First-principles data

GGA-PBE run on HfZrO4 (hafnium zirconate) in #115, (001) biaxial strain, ε = +0.8% finished: orientationally averaged electronic relative permittivity εr,∞ = 5.270, static refractive index n(0) averaged over directions = 2.296, extraordinary minus ordinary refractive index = -0.156
PBE+D3(BJ) run on InAlO3 in #160, cell parameters taken from GaAlO3 (remark: doubtful) finished: orientationally averaged electronic relative permittivity εr,∞ = 5.996, static refractive index n(0) averaged over directions = 2.449